First-principles data

According to transition-state theory on optB88-vdW//r2SCAN+rVV10, the reaction O-H* + WF6 → O-WF5* + HF at a full inhibitor layer of (dimethylamino)trimethylsilane (bound by SiMe3(NMe2) + H* → SiC3H9* + C2H7N; 2.8 per nm²) on amorphous SiO2 with 4.1 OH per nm² (1.45 nm² cell, gas at 10 Pa) (remark: not checked against measurements; one patch of a glass that a learned potential made; the slab has a lower form; with estimated vibrations) has a log10 of net reaction events per site per second at 250 °C, disregarding competing reactions of -15.4, a log10 of net reaction events per site per second at 400 °C, disregarding competing reactions of -12.2 and a log10 of net reaction events per site per second at 550 °C, disregarding competing reactions of -10.2. According to BEEF-vdW on rescaled rev-vdW-DF2 geometries, Cu in place of one Co atom 3.8 Å below the Co/Si-terminated CoSi2(110) surface (remark: the same calculation in rev-vdW-DF2 missed its lab check on pure metals) has a Cu-for-Co substitutional energy E_subst (reference states: pure solid Cu, pure ferromagnetic solid Co) of 1.46 eV. At the r2SCAN-D4//ωB97X-D3(BJ) level, the gas-phase DEA reaction e⁻ + HCl → Cl⁻ + H (remark: not checked against measurements) shows a thermochemical threshold at 0 K of 0.78 eV. According to r2SCAN molecular dynamics, one impact of a neutral 14.3 eV Xe atom on Pt(111) without adsorbates (θi = 45° from the normal, impact parameters b1 = 1.31 Å and b2 = 1.61 Å (both top-layer Pt), Ts = 0 K, depth = 0 at the topmost host atom, negative above) (remark: one trajectory, not a mean) has a distance between the projectile and the closest atom at time 90.4 fs of 2.09 Å, a distance between the projectile and the closest atom at time 94.1 fs of 2.08 Å, a distance between the projectile and the closest atom at time 131.2 fs of 2.54 Å, a distance between the projectile and the closest atom at time 188.6 fs of 3.12 Å, a distance between the projectile and the closest atom at time 245.5 fs of 4.23 Å and a distance between the projectile and the closest atom at time 283.6 fs of 4.76 Å. According to ωB97M-V//ωB97X-D3(BJ), gaseous CS (name: carbon monosulfide) has a C 2p contribution to the hole orbital after ionisation without geometry relaxation of 48 %, a C 2s contribution to the hole orbital after ionisation without geometry relaxation of 35 %, a S 3p contribution to the hole orbital after ionisation without geometry relaxation of 11 %, a vacated-MO fraction outside the free atoms' occupied AO shells (vertical ionization) of 5 % and a r.m.s. radius of the orbital that loses an electron on vertical ionisation of 1.2 Å. According to r2SCAN+rVV10, wurtzite Al0.67Sc0.33N with La on 2.08% of the cation sites (stress-free, one quasi-random Al31Sc16LaN48 cell) (remark: the same calculation in HSE06 missed its lab check) has a calculated E_gap (counting any defect levels) of 3.6 eV. At the ωB97M-V//ωB97X-D3(BJ) level, the gas-phase ion-pair formation e⁻ + PbOF → PbO⁺ + F⁻ + e⁻ (remark: not checked against measurements) shows a thermochemical threshold at 0 K of 8.58 eV. According to r2SCAN+rVV10//PBE0-D3(BJ), the gas-phase reaction cyclo[C(CH3)(SiH3)CHCHCHCH] → cyclo[C(CH2)CHCHCHCH] + SiH4 (remark: the same calculation in ωB97M-V missed its lab check on main-group barriers) has an activation enthalpy at 298 K (one step) of 275.6 kJ/mol. According to r2SCAN+rVV10, a freestanding (110)-oriented ZrO2 thin film 7 cation layers thick, cut from the ferroelectric orthorhombic Pca2_1 phase (polar axis along c, clean surfaces) (remark: not checked against measurements; the k-mesh can miss a band edge) has an electron affinity from the bulk band edge for the surface with the higher vacuum level of 1.87 eV and an electron affinity measured from the bulk EC to the lower of the two surface vacuum levels of 1.72 eV. At the HSE06 on r2SCAN geometries level, an O atom (bonded to 2 Ga and 1 Zn; 3.62 Å from the defect) at interstitial H (charge -1; as H on metal; nearest metals Ga at 1.6 Å, Ga at 1.9 Å, Ga at 2.6 Å, Zn at 2.7 Å and Zn at 3.2 Å) in a-GaZnO (Ga:Zn = 2:1) (remark: such values missed their lab check; a learned potential made the glass; usually not the lowest form at this charge) shows an oxygen-17 quadrupolar coupling C_Q of 6.12 MHz. At the DFT-PBEsol level, P segregant at the Σ3 (111)[1-10] STGB in bcc Mo (areal solute density 1/0.69 nm⁻²) (remark: the same calculation in r2SCAN missed its lab check) shows an impurity segregation energy from substitutional solution in bulk molybdenum, energetically most favourable site (negative if bound) of -1.58 eV. At the HSE06 on r2SCAN+rVV10 geometries level, La in place of Hf paired with a vacancy of O at the 180° domain wall on (010) in polar orthorhombic (Pca21) HfO2 (with the tetragonal pattern reversed and the polar layers in register, which is locally Pbca, charge +1, defect at (0, 0, 0) and (0.25, -0.25, 0.25) of the non-polar parent's cell, 3-fold O site, one defect per 53 Å² of wall, wall moving with oxygen crossing the cation plane) (remark: not checked against measurements; the defect's form is only metastable; uncorrected for its images' field, which can attract the wall) shows a barrier to the wall stepping through the defect in the more favorable direction of 0.824 eV, a ΔE‡ of the domain-wall step through the defect, harder direction of 0.993 eV, an overall barrier to wall passage through the defect, lower-barrier direction of 1.104 eV and an Ea for domain-wall motion past the defect (overall, hard direction) of 1.169 eV. According to scalar-relativistic PBE0, the isolated neutral K–Y diatomic system (zero of energy at infinitely separated atoms, lowest electronic state obtained) (remark: not checked against measurements) has an interaction energy at a separation of 0.25 Å of 8042.5 eV, an interaction energy at a separation of 0.3 Å of 5282.5 eV, an interaction energy at a separation of 0.35 Å of 3684.1 eV, an interaction energy at a separation of 0.4 Å of 2596.9 eV, an interaction energy at a separation of 0.45 Å of 1842.1 eV and an interaction energy at a separation of 0.5 Å of 1347.8 eV. According to B2GP-PLYP-D3(BJ)//ωB97X-D3(BJ), the H-loss channel forming CF2CN⁻ in DEA to gaseous CHF2CN (parent molecule: difluoroacetonitrile) (remark: not checked against measurements) has a thermochemical threshold at 0 K of 2.12 eV. According to scalar-relativistic LDA, the isolated neutral Ni–W diatomic system (energies in the center-of-mass system, collision at zero impact parameter, lowest state found) (remark: not checked against measurements) has a r_min(E = 300 eV) of 0.848 Å, a r_min(E = 1000 eV) of 0.644 Å and a r_min(E = 3000 eV) of 0.4707 Å. According to hybrid DFT (HSE06), a cobalt-on-zinc substitution in B4 ZnO (charge 0, spin 3/2, about C3v symmetry, nucleus: Zn with 4 O at 1.97 to 1.98 Å, 3.21 Å from the atom with the most spin, mean of 3 alike) has a quadrupole coupling constant of ⁶⁷Zn of 2.06 MHz, an electric field gradient asymmetry parameter of 0.10, a ∫(ρ↑ − ρ↓) dV over the atom's Voronoi cell of 0.002 electrons and a d-projected spin magnetization within the atom's PAW sphere of 0.001 electrons. At the DFT (r2SCAN) level, an In atom (bonded to 6 O; 3.49 Å from the defect) at an O vacancy (charge +2; the missing O was bonded to 2 In and 2 Ga; nearest metals In at 2.2 Å, Ga at 2.2 Å, Ga at 2.3 Å, In at 2.4 Å and In at 3.0 Å) in a-In–Ga–Zn–O with cation ratio In:Ga:Zn = 3:2:1 (remark: not checked against measurements; a learned potential made the glass; includes a lasting rearrangement of the glass; without the cell's charged background, about 0.2 eV higher per unit of positive charge; with the core hole its sign may differ) shows an In 1s binding energy shift in the initial-state approximation, relative to the In mean in the pristine film of 0.24 eV and an initial-state chemical shift of the In 1s XPS binding energy from the same atom's defect-free value of 0.04 eV. At the rev-vdW-DF2 level, SiF3I adsorbed on the Si-terminated NiSi2(111) surface shows a d_F–Si of the adsorbed species of 1.58 Å and a d_Si–I of the adsorbed species of 2.41 Å. At the PBE0-D3(BJ) level, the gas-phase reaction Cu(P(CH3)3)(acac) → Cu(P(CH3)3) + acac (acac: acetylacetonate) (remark: not checked against measurements) shows a ΔH_298K of reaction of 409.3 kJ/mol and a reaction entropy ΔS at T = 298 K and p = 1 bar of 193 J/(mol K). According to DFT (r2SCAN), P on Si's site next to a vacancy of C in 4H-SiC [P63mc] (4H polytype, charge -1, on the C site with 4 Si at 1.89 Å and the Si site with 4 C at 1.89 to 1.90 Å, atom: P with 3 C at 1.86 to 1.88 Å, part of the defect) (remark: the vacancy's electrons may be shared out unevenly) has a ground-state Bader charge of P of 1.16 e. According to CCSD(T)//PBE0-D3(BJ), the gas-phase reaction WH2Cp2 → WH2Cp + Cp (remark: not checked against measurements; a ground state's spin is unsure) has a ΔH_298K of reaction of 551.2 kJ/mol. According to hybrid DFT (HSE06), hydrogen interstitial (H_i) in a-InGaZnO4 quenched at a rate of 270 K/ps (32 sampled electron trap sites, EF at the CBM) (remark: a learned potential made the glass) has a proportion of sites with equilibrium charge state +1 of 100 %. According to r2SCAN+rVV10, the reaction Hf(NMe2)4 → C8H23HfN4* + H* (by C-H scission; Hf(NMe2)4 = tetrakis(dimethylamido)hafnium) at a full inhibitor layer of trimethoxy(propyl)silane (bound by Si(nPr)(OMe)3 → SiC5H13O2* + CH3O*; 1.3 per nm²) on clean TiSi2(001) with the C54 structure (surface cell area 1.57 nm²) (remark: not checked against measurements; an unconfirmed saddle; the slab has a lower form) has an ETS relative to the separated reactants of 0.11 eV, a barrier height measured from the adsorbed state of 0.90 eV and an ETS(inhibited) − ETS(uninhibited), each at its best site of 2.57 eV. At the DFT (r2SCAN) level, O in an interstitial site at the commensurate MoSi2(110)/TiN(111) interface, MoSi2 in its tetragonal form and TiN with N termination (lowest-energy site, one solute atom per 0.71 nm², 4:9 surface unit cell match, twist angle 0.1°, TiN strain 0.9% and 0.6%) (remark: an idealized interface, with no sites tried inside the TiN) shows a shortest O–Si interatomic distance involving the solute of 1.78 Å, a shortest O–Mo interatomic distance involving the solute of 2.15 Å, an atoms-in-molecules (AIM) charge of the O solute atom of -1.55 e and a Voronoi cell volume of the O solute of 10.3 Å^3.